Compound; Symmetry; Case; Theory; Remark; Result
Nb3W2Mo4; P-3m1; -; r²SCAN; -; "elastic constant C44 132.9 GPa; isotropic Poisson ratio (VRH) 0.309; speed of sound (longitudinal, polycrystalline) 5.858 km/s; speed of sound (shear waves, polycrystal) 3.078 km/s; θD from the mean sound velocity 403.7 K"
Ta2Se3; P21/m; -1.5% biaxial strain in the (001) plane; OFR2; -; DOS near EF (about ±0.2 eV) 0.419 states/eV per atom
Cu2Au3Sn; Cmmm; -; BEEF-vdW; -; computed Eg 0.00 eV
Ti7AlN2; Fm-3m; -; HSE06; -; DOS near EF (about ±0.2 eV) 0.854 states/eV per atom
nickel tantalate (NiTa2O6); P-421m; -; PBE0; -; "onset of the high-absorption region (α ≥ 10/μm) 5.528 eV; reflectivity R(λ = 589 nm) 12.72 %; 589 nm refractive index 2.109; imaginary refractive index (589 nm) 0.000; 193 nm refractive index 2.751; imaginary refractive index (193 nm) 0.292"
MnTiCl6; R-3; -; PBE0; -; "maximum atom-resolved spin moment 4.500 μB; median of the optical transition energies 7.782 eV"
Sc2AuAl4Ge2; I4/mmm; -; MS-B86bl; doubtful: it includes the strain energy of another functional's geometry; formation energy from the elements -0.46 eV atom⁻¹
Na2AlGaS4; C2; -; PBEsol; -; "mass density 2.670 g/cc; mean NN distance 2.430 Å; unit-cell edge length a 12.90 Å; cell length b 4.406 Å; c lattice constant 6.097 Å; conventional unit cell angle β 103.5 degrees"
Ca2Pd2Sn3Pb; Cm; -; r²SCAN; -; formation energy from the elements -0.65 eV atom⁻¹
YB6; Pm-3m; -2% biaxial strain in the (110) plane; HSE06; -; DOS near EF (about ±0.2 eV) 0.102 states/eV per atom
Li2SiSO6; R3; -; r²SCAN; -; formation energy from the elements -1.96 eV atom⁻¹
Co5Al; P-62m; -; PBEsol; -; "elastic constant C13 119.4 GPa; elastic constant C33 391.6 GPa; elastic constant C44 73.08 GPa; maximum atom-resolved spin moment 1.383 μB; magnetocrystalline anisotropy K per atom (K > 0 for an easy axis) 0.002 meV/atom; Ku 0.034 MJ/m³"
Ca4N2Se; Cmcm; -; r²SCAN; -; formation energy from the elements -1.33 eV atom⁻¹
Cd2Hg4Se3S3; P1; +2% biaxial strain in the (010) plane, other dimensions held; HSE06; -; computed Eg 0.53 eV
Pd2Ge; P63/mmc; -; WC; -; DOS near EF (about ±0.2 eV) 0.552 states/eV per atom
C28H12F4N4O2S2; P-1; at 3 GPa; HSE06+D3; doubtful; electron effective mass 1.41 mₑ
C2H7ClN4O5; P21/c; at 2 GPa; LDA; -; V/N 8.1 Å³ per atom
InGa5Al2As8; C2; -; HSE06; -; "shortest Ga nearest-neighbour distance 2.436 Å; maximum first-shell Ga–neighbour separation r_max 2.488 Å"
Ba4Ti3Se10; I4/mmm; -; SevenNet-l3i5 (machine-learned potential); -; V/N 27.7 Å³ per atom
BaLaNaS3; Cmcm; -; B3LYP; -; computed Eg 3.44 eV
HfZrSnS6; R-3; -; r²SCAN+D3(BJ); -; electron effective mass 0.57 mₑ
MgZn3SeSTe2; Cm; -; r²SCAN; -; formation energy from the elements -0.87 eV atom⁻¹
tungsten(VI) oxytetrabromide (WOBr4); I4; -1.5% biaxial strain in the (001) plane; HSE06; -; computed Eg 1.75 eV
CoB; Pnma; +3% shear strain between [100] and [010]; r²SCAN-L; doubtful: the average over energy may be far from the value at the Fermi level itself, and can even change the other way; DOS near EF (about ±0.2 eV) 0.213 states/eV per atom